Calculated properties

We ran PET-OMat-S+D3(BJ) (machine-learned potential) on chalcopyrite zinc tin diarsenide (-0.8% strain applied along the [001] axis) and found that its lowest optical phonon at the zone centre (negative if imaginary) is 51.24 cm⁻¹. When Li2UO4 in I4/mmm is calculated with r²SCAN, the lowest optical phonon at the zone centre (negative if imaginary) is -230.1 cm⁻¹, the mean electronic relative permittivity is 3.829, the long-wavelength refractive index (mean over directions) is 1.957 and the birefringence (extraordinary less ordinary index) is -0.257. When Pb<sub>3</sub>CdSe<sub>4</sub> in #12 is calculated with r²SCAN, the lowest optical phonon at the zone centre (negative if imaginary) is 44.67 cm⁻¹. When InGa<sub>3</sub>P<sub>3</sub>Sb in #6 (strained +4.5% in shear between [010] and [100]) is calculated with PBEsol, the lowest optical phonon at the zone centre (negative if imaginary) is 43.37 cm⁻¹.